Simulation summary

| formula | system | theory | O–Si separation averaged over 2 neighbours of the defect's oxygen atom (64-site supercell, single-k-point sampling) [Å] | N–Si separation averaged over 3 neighbours of the defect's nitrogen atom (64-site supercell, single-k-point sampling) [Å] |
|---|---|---|---|---|
| Si | (N_Si + O_i) complex, C1 geometry, q = -1 | RPBE at r2SCAN's lattice | 1.645 | 1.821 |